DFT results

With one-shot HSE06 on r2SCAN+rVV10 orbitals and geometries, we obtain for a substrate-free HfO2 film 8 cation layers thick, cut parallel to the (011) plane of the monoclinic P21/c crystal (added O coverage of 1 per 37 Å² on each face, bound as peroxide) (remark: not checked against measurements) a specific surface energy (mean of both faces, relative to the crystal and free O2 at 0 K) of 1.72 J m⁻², a ΔE vs. bulk m-phase (P21/c) and free O2 at 0 K of 498.8 meV per cation, an E_ads per O bound as peroxide (vs. bare film + O2, negative if favorable) of 0.235 eV and an IP − IP_bare (each from the bulk valence band edge and averaged over both faces) of 1.32 eV.

Calculations on brookite TiO2(100) (Pbca, free-standing slab, 6 cation layers) (indices based on a 9.2 × 5.4 × 5.1 Å unit cell, +2% in-plane biaxial strain, no adsorbates) with LDA on r2SCAN+rVV10 geometries (remark: not checked against measurements) yield a specific surface energy (mean of both faces, relative to the equally strained crystal) of 1.04 J m⁻² and a vacuum-level difference ΔE_vac between the two sides (absolute value) of 0.00 eV.

With one-shot HSE06 on r2SCAN+rVV10 orbitals and geometries, we obtain for a t-ZrO2 (100) slab in vacuum (P42/nmc, 12 cation layers) (orientation given in the axes of a 3.6 × 3.6 × 5.2 Å cell, both faces clean) (remark: not checked against measurements) a specific surface energy (mean of both faces) of 1.24 J m⁻², a total energy relative to the bulk m-phase (P21/c) of 337.2 meV per cation and an E_rel of the parent crystal (reference: bulk monoclinic P21/c) of 96.6 meV per cation.

With one-shot HSE06 on r2SCAN+rVV10 orbitals and geometries, we obtain for a free-standing (101) film of 5 cation layers cut from tetragonal (P42/nmc) Hf0.5Zr0.5O2 (indexed on a 3.6 × 3.6 × 5.2 Å cell, Hf and Zr in alternate planes, in-plane lattice relaxed, with areas as cut, bare) (remark: not checked against measurements) a specific surface energy (mean of both faces) of 1.02 J m⁻², a total energy relative to the bulk m-phase (P21/c) of 412.8 meV per cation and an E_rel of the parent crystal (reference: bulk monoclinic P21/c) of 125.9 meV per cation.